DFT results

formula & space group & system & method & result \\
\hline
Ba2Nb3O9 & P-3m1 & double counting: following, kelvin: 600 & r2SCAN+DMFT at 600 K, paramagnetic & DMFT-calculated electronic gap of the paramagnet 0.0 eV; ratio of the DMFT effective mass to the band mass 1.11; Sommerfeld parameter γ per f.u. in dynamical mean-field theory (DMFT) 8.7 mJ/(mol K²) \\
V5WSi2 & P-4m2 & double counting: fixed, kelvin: 600 & r2SCAN+DMFT at 600 K with a fixed double counting, paramagnetic & DMFT-calculated electronic gap of the paramagnet 0.0 eV; ratio of the DMFT effective mass to the band mass 1.21; Sommerfeld parameter γ per f.u. in dynamical mean-field theory (DMFT) 26.7 mJ/(mol K²); largest long-lived local moment along one axis in paramagnetic DMFT 0.20 μB; maximum root-mean-square z component of the instantaneous local moment in DMFT 1.82 μB \\